Simulation summary

CsRbTeF6 in P3, biaxially strained by +1% in the (0001) plane | DFT-r2SCAN | static dielectric constant: 8.4
InZrF5 in Imm2 | DFT-PBEsol | static dielectric constant: 12.7